Simulation summary

| compound | space group | method | result |
|---|---|---|---|
| tetragonal ZrV<sub>2</sub>B<sub>2</sub> | I4/mmm | r²SCAN | zirconium electric field gradient (V<sub>zz</sub>) -4.97 ×10²¹ V/m²; (V<sub>xx</sub> − V<sub>yy</sub>)/V<sub>zz</sub> at the Zr site 0.00; size of the Zr NMR quadrupolar coupling C<sub>Q</sub> 21.2 MHz; position of the highest-frequency peak in the zirconium NQR spectrum 6.35 MHz; vanadium electric field gradient (V<sub>zz</sub>) -2.18 ×10²¹ V/m²; (V<sub>xx</sub> − V<sub>yy</sub>)/V<sub>zz</sub> at the V site 0.00 |
| monoclinic Na<sub>3</sub>Nd<sub>2</sub>SbSe<sub>6</sub> | C2/m | r²SCAN+rVV10 | antimony electric field gradient (V<sub>zz</sub>) -2.68 ×10²¹ V/m²; (V<sub>xx</sub> − V<sub>yy</sub>)/V<sub>zz</sub> at the Sb site 0.14; size of the Sb NMR quadrupolar coupling C<sub>Q</sub> 35.2 MHz; position of the highest-frequency peak in the antimony NQR spectrum 10.5 MHz |